Computed values

CdSn2GeO4 [Cm] by rev-vdW-DF2 (remark: doubtful) → hole mass (harmonic mean over directions) 1.658 m_e
BaSrHfTiO6 [P4/nmm], -1.5% biaxial strain in the (001) plane by DFT (PBE) (remark: doubtful) → hole mass (harmonic mean over directions) 1.467 m_e
HfZr3O8 [I-42m], at 6 GPa by DFT (r2SCAN) (remark: doubtful) → hole mass (harmonic mean over directions) 1.239 m_e
Ca2ScVO6 [I4/m], +2% biaxial strain in the (001) plane, other dimensions held by DFT (PBE) (remark: doubtful) → hole mass (harmonic mean over directions) 2.302 m_e
rutile SnO2 [P42/mnm], +1.6% biaxial strain in the (001) plane by DFT (r2SCAN) → hole mass (harmonic mean over directions) 1.455 m_e, energy relative to the unstrained cell 6.014 meV/atom, mean in-plane stress, positive in tension 4.859 GPa
HfSi5N8 [I-4] by PBE+rVV10L (remark: doubtful) → hole mass (harmonic mean over directions) 1.892 m_e
GeSi3O8 [C2/m], +2% biaxial strain in the (100) plane by DFT (PBE) → hole mass (harmonic mean over directions) 1.337 m_e
WMoS2Se2, 2D form by DFT (PBE) → hole mass (harmonic mean over directions) 0.505 m_e
WMoS3Te [P3m1], +1.5% shear strain between [1-100] and [0001] by DFT-LDA → hole mass (harmonic mean over directions) 0.825 m_e
InGa2BN4 [P3m1], at 4 GPa by rev-vdW-DF2 → hole mass (harmonic mean over directions) 0.502 m_e
GeSi5N8 [I-4], +1% biaxial strain in the (110) plane by DFT-LDA (remark: doubtful) → hole mass (harmonic mean over directions) 1.348 m_e
Tl2Al2SSe3 [P3m1], -2.4% uniaxial strain along [1-100], other dimensions held by PBEsol+D3 → hole mass (harmonic mean over directions) 0.375 m_e
BiSc3N4 [C2/m] by DFT (PBE) → hole mass (harmonic mean over directions) 0.412 m_e
Ge2ZrTiO6 [P4mm] by RPBE → hole mass (harmonic mean over directions) 0.667 m_e
CuAlGeSe4 [I-4], +1% biaxial strain in the (100) plane by vdW-DF-C09 → hole mass (harmonic mean over directions) 0.285 m_e
Al2InGa3As6 [P31m], -0.8% biaxial strain in the (0001) plane by DFT (PBEsol) → hole mass (harmonic mean over directions) 0.123 m_e, energy relative to the unstrained cell 1.465 meV/atom, mean in-plane stress, positive in tension -1.260 GPa
NaZnCO3F [P-6m2], at 4 GPa by vdW-DF-cx (remark: doubtful) → hole mass (harmonic mean over directions) 2.505 m_e
Sb2Se3 [Pnma], +1% biaxial strain in the (100) plane by PBE+D3(BJ) → hole mass (harmonic mean over directions) 0.451 m_e, energy relative to the unstrained cell 1.261 meV/atom, mean in-plane stress, positive in tension 0.783 GPa
YGaAl2N4 [Pm], on the lattice of InGaAl2N4 by BLYP (remark: doubtful) → hole mass (harmonic mean over directions) 2.658 m_e
Ca2BiNbO6 [Amm2] by DFT (r2SCAN) (remark: doubtful) → hole mass (harmonic mean over directions) 1.665 m_e
hexagonal LiO [P63/mmc], +1.5% biaxial strain in the (0001) plane, other dimensions held by DFT-LDA (remark: doubtful) → hole mass (harmonic mean over directions) 2.524 m_e
zinc-blende GaP by revPBE → hole mass (harmonic mean over directions) 0.222 m_e [experiment: hole mass = 0.5 m_e (zincblende, 300 K)]
La4Zr3O12 [R-3] by DFT (PBE) → hole mass (harmonic mean over directions) 1.183 m_e
WMoO6 [Pmma] by DFT (PBE) (remark: doubtful: the gap is so narrow that the bands may be inverted) → hole mass (harmonic mean over directions) 1.672 m_e